First-principles data

r2SCAN run on AuPdBa2P2 (#187) finished: elastic constant C44 = 31.57 GPa, Hill-averaged Poisson ratio = 0.279, longitudinal sound velocity v_l (polycrystalline) = 4.059 km/s, transverse acoustic velocity v_T in polycrystalline form = 2.246 km/s, Debye temperature from elastic constants = 254.4 K